HSE06 run on PbBiSbB2O7 (R3, no. 146) finished: atomic volume = 13.6 Å3/atom
PET-OMat-S (machine-learned potential) run on Ga6AsSb5 (Pmm2) finished: atomic volume = 28.9 Å3/atom
PET-OMat-S (machine-learned potential) run on SnZn3Se4 (I4/mmm, no. 139) finished: atomic volume = 21.4 Å3/atom
HSE06 run on MgLa2ZrO6 (R-3, no. 148), (0001) in-plane biaxial strain of +1% finished: atomic volume = 13.3 Å3/atom
r²SCAN run on Ni8As2P (C2/m, no. 12), (001) in-plane biaxial strain of +0.8% finished: atomic volume = 11.4 Å3/atom
r²SCAN run on CuBSSe (Cc, no. 9), under 16 GPa finished: atomic volume = 13.8 Å3/atom
BEEF-vdW run on ZrMnGe (I4/mmm, no. 139), uniaxial strain ∥ [001]: +0.75% finished: atomic volume = 16.6 Å3/atom
rev-vdW-DF2 run on Mo5SSe4Te5 (P3m1) finished: atomic volume = 22.5 Å3/atom